- CsReCl6 [R-3], (11-20) surface, 4.7 Å film: r2SCAN meta-GGA computed band gap 0.3 eV
- intermetallic Hf₅Pt₃ [I4/mcm], neutral Vac_{Hf} center (4-fold site), supercell of 32 atoms: r2SCAN meta-GGA density of states within about 0.4 eV of the Fermi level 0.935 states/eV per atom
- ZrFe2Si [Fm-3m], neutral Zr vacancy, 32-atom cell: GGA-PBEsol (remark: doubtful: the moment doesn't fit the electron count, so bands are partly filled on this k-mesh) net spin moment of the cell 3.574 μB, largest spin moment on one atom 0.592 μB
- ScZrTiAl [P4/nmm]: MACE-MPA-0 (machine-learned potential) bulk modulus 96 GPa
- CNaNpO₅ [Pmn2₁], neutral Vac_{O} center (site 1 of 4), 32-atom cell, chemical potentials of the pure elements: HSE06 hybrid DFT (remark: doubtful: it includes the strain energy of another functional's geometry) formation energy 4.5 eV
- W2SiC [Pmm2]: r2SCAN meta-GGA density 12.95 g/cm³, mean distance to the nearest neighbour 2.282 Å, mean distance from C to its 6 nearest neighbours 2.187 Å
- TiPtCuAl [F-43m], (110) surface, 4.3 Å film: HSE06 hybrid DFT (remark: doubtful: it includes the strain energy of another functional's geometry) surface energy 1.8 J/m2
- intermetallic Ba₄PdAu [C2/c], (001) facet, 9.5-Å-thick slab: optB88-vdW density of states within about 0.2 eV of the Fermi level 0.732 states/eV per atom
- Al₆As₅P [C2]: HSE06 hybrid DFT computed smallest direct gap 2.095 eV, hole mass (harmonic mean over directions) 0.270 m_e
- BaSr2RhO5 [Immm], (100) surface, 7.6 Å film: PBEsol+DMFT largest lasting moment of a d shell in the paramagnet 0.813 μB, largest instantaneous moment of a d shell 1.414 μB
- Au7Cu2 [P-62m], Hg substituting for Au (12-fold site), 1 in 21: r2SCAN meta-GGA substitution energy 0.2 eV
- BaMnP₂Se₈ [P3̄], (101̄0) facet, 10.5-Å-thick slab: HISS net magnetic moment 0.2 μB/atom
- intermetallic Sc₃Ni₂Ga [P4/mmm]: MACE-MPA-0 (machine-learned potential) formation energy -0.5 eV/atom
- intermetallic LaFeAl₄ [Pmma], Pb_{Al} center (next to 6 Al, 2 Fe and 4 La), on 1 of 16 sublattice sites: AM05 (remark: doubtful: it includes the strain energy of another functional's geometry) substitution energy 0.6 eV
- intermetallic Hf₆PdGa₂ [P6̄2m]: HSE06 hybrid DFT computed band gap 0.0 eV
- Cu3Au-type Cu₃Pd, Ta_{Pd} center, on 1 of 8 sublattice sites: r2SCAN meta-GGA lattice constant a 3.683 Å, mean distance from the doped site to its 12 nearest neighbours 2.612 Å, change in volume per atom 0.895 %
- chalcopyrite cadmium tin diarsenide [I4̄2d], Pb_{Sn} center, on 1 of 8 sublattice sites: DFT-LDA (remark: doubtful: it includes the strain energy of another functional's geometry) substitution energy 0.5 eV
- intermetallic LaAuCu₂ [R3m], (112̄0) facet, 8.6-Å-thick slab: r2SCAN meta-GGA density of states within about 0.2 eV of the Fermi level 0.580 states/eV per atom
- intermetallic Au₈Ag [I4/mmm], (110) facet, 18.3-Å-thick slab: DFT-LDA (remark: doubtful: it includes the strain energy of another functional's geometry) surface energy 1.6 J/m2
- Cd₃STe₂ [Imm2]: GGA-PBEsol formation energy -0.4 eV/atom
- La4InGe [P21/m], neutral La interstitial, 24-atom cell: vdW-DF2 density of states within about 0.4 eV of the Fermi level 1.160 states/eV per atom
- SSe₃SnTi [P3m1], neutral Se_{S} center (next to 3 Ti), 36-atom cell, chemical potentials of the pure elements: r2SCAN+D3(BJ) formation energy 0.3 eV
- intermetallic Ta₄W₃ [R3̄m], Sc_{Ta} center (next to 5 Ta and 3 W), on 1 of 16 sublattice sites: HSE06 hybrid DFT substitution energy 1.1 eV
- Ag₂GeMgS₄ [I4̄], P_{S} center, on 1 of 16 sublattice sites: HSE06 hybrid DFT substitution energy 2.1 eV
- nickel gold carbide (Ni₃AuC) [Pm3̄m], Ga_{Au} center, on 1 of 8 sublattice sites: vdW-DF-cx (remark: doubtful: it includes the strain energy of another functional's geometry) substitution energy -1.5 eV
- InNTi₂ MAX phase, Ga_{In} center, on 1 of 8 sublattice sites: r2SCAN-L density of states within about 0.4 eV of the Fermi level 0.525 states/eV per atom
- intermetallic WCo₃Al₂ [P4/mmm]: PET-OMat-S (machine-learned potential) (remark: without LO-TO splitting) highest zone-center phonon frequency 377 cm-1
- Li2RaSiS4 [I-42m], (100) surface, 13.2 Å film: PET-MAD-S 1.6 (machine-learned potential) surface energy 0.5 J/m2
- intermetallic Ti₈Ir₂Ga [C2/m]: EV93 density of states within about 0.4 eV of the Fermi level 1.066 states/eV per atom
- intermetallic Ti₂TaRu₃ [Cmmm], (010) facet, 19.5-Å-thick slab: GGA-PBEsol surface energy 2.6 J/m2
- Sr2Ca6Si3Ge [Pm]: HSE06 hybrid DFT formation energy -0.5 eV/atom
- K4BeAs2 [R-3m], neutral Be-on-As antisite, 49-atom cell: DD-RSH-CAM computed widest gap near the Fermi level 1.542 eV, computed gap between filled and empty levels 1.542 eV, net spin moment of the cell 3 μB, largest spin moment on one atom 0.418 μB